BaMg₉Ag₂ (I4₁/amd) was studied in r2SCAN meta-GGA, where its E_form equals -0.14 eV atom⁻¹.